First-principles data

rocksalt CdSe by HSEsol -> calculated electronic band gap 0.22 eV [lab value: CdSe (P63mc): band gap 1.8 eV (0 K)]
monoclinic Bi25O24Cl27 (Pm, monoclinic), no spin by r2SCAN+rVV10 -> theoretical density 6.65 g cm⁻³, cohesive energy (E_coh) 3.68 eV/atom
hexagonal Rh3CdPb2 (P6/mmm, hexagonal) by DFT-r2SCAN -> theoretical density 11.28 g cm⁻³, cohesive energy (E_coh) 3.96 eV/atom, density of states at the Fermi level 0.66 per eV per atom
orthorhombic Rb2PtAs2 (Cmcm, orthorhombic) by HSEsol -> calculated smallest valence-to-conduction band separation at the same k-point 1.26 eV, calculated band gap with SOC 1.21 eV, theoretical density 5.72 g cm⁻³, formation energy with respect to competing phases -40 meV per atom
monoclinic GeTeSe (Cc, monoclinic) by r2SCAN+rVV10 -> ΔE_f -0.15 eV/atom
orthorhombic GdYS3 (Cmcm, orthorhombic) by r2SCAN+rVV10 -> net magnetization 1.40 μ_B/atom
orthorhombic RbSi3As3 (Cmc21, orthorhombic), no spin by DFT-r2SCAN -> average volume per atom 27.0 Å3/atom
orthorhombic Fe2O2(CO3) (Imm2, orthorhombic) by DFT-PBE -> net magnetization 0.00 μ_B/atom
Y3Mg3CuSi2 (P-62m) by DFT-r2SCAN -> shear modulus 56 GPa, Young modulus 133 GPa
hexagonal CoNiSi (P-62m, hexagonal) by DFT-PBE -> average volume per atom 10.8 Å3/atom
CuFe2Ge2N5 (C2) by DFT-r2SCAN -> largest local moment 3.33 Bohr magnetons, saturation magnetic polarisation J_s 0.00 T, energy of the lowest non-ferromagnetic order relative to the ferromagnetic state -381 meV per magnetic atom
Li4H(NH2)3 (P1) by DD-r2SCANH -> calculated electronic band gap 7.51 eV